- Al₃Ga₂P₃Sb₂ (space group R3m): TASK theoretical smallest direct gap 0.571 eV
- 3R-MoSSe (space group R3m), at 4 GPa: r2SCAN+D3(BJ) theoretical smallest direct gap 1.772 eV
- CoCu2Ni (space group C2/m): HSE03 net moment 0.72 μB per atom
- Ga3AlN2Sb2 (space group Cmm2), on the lattice of Ga3AlN2As2: DFT-LDA density of states within about 0.2 eV of the Fermi level 0.329 states/eV per atom
- In4Ga3Sb7 (space group R3m): r2SCAN meta-GGA density 5.550 g/cm³, mean distance to the nearest neighbour 2.728 Å, lattice constant a 4.510 Å, lattice constant c 77.49 Å, mean distance from the Sb site to its 4 nearest neighbours 2.765 Å
- CaLaNiCu (space group Amm2), -1.5% uniaxial strain along [001]: r2SCAN meta-GGA (remark: without LO-TO splitting) top optical phonon 178 cm⁻¹
- MgZr2N (space group R-3m): r2SCAN meta-GGA resistivity times mean free path, ρλ (in the basal plane) 14.46 10⁻¹⁶ Ω m², resistivity times mean free path, ρλ (along c) 18.15 10⁻¹⁶ Ω m²
- Ga₄Ta₄Sc₃Hf (space group I4mm), -1.5% [100] uniaxial strain: r2SCAN meta-GGA density of states within about 0.4 eV of the Fermi level 0.648 states/eV per atom, energy relative to the unstrained cell 3.679 meV/atom, uniaxial stress, positive in tension -3.988 GPa
- V₃NbTa₂AsP₅ (space group Cm): AM05 (remark: doubtful: it includes the strain energy of another functional's geometry) energy of formation -0.90 eV per atom
- MnFeAl (space group P4/nmm): rMS-RPBEl (remark: doubtful) volume 11.9 Å³ per atom
- SnGeTe₃ (space group R3̄): TASK density of states within about 0.2 eV of the Fermi level 0.322 states/eV per atom
- LiScCu4 (space group F-43m): BEEF-vdW energy of formation -0.16 eV per atom
- AgPtMo₂ (space group Pmm2): BEEF-vdW energy of formation 0.16 eV per atom
- InZnAg₂ (space group I4̄m2): MACE-MPA-0 (machine-learned potential) shear modulus (Hill average) 12.97 GPa, Young's modulus (Hill average) 36.51 GPa, elastic constant C11 76.01 GPa, elastic constant C12 63.52 GPa, elastic constant C13 55.04 GPa, elastic constant C33 93.84 GPa
- Ga₂In₂Ba (space group I4/mmm), (110) plane strained biaxially by +3.6%, remaining dimensions unchanged: HSE06 hybrid DFT lowest optical phonon at the zone centre (negative if imaginary) 33.78 cm⁻¹
- AuAgTa₁₀ (space group C2/m): r2SCAN meta-GGA lowest optical phonon at the zone centre (negative if imaginary) 17.51 cm⁻¹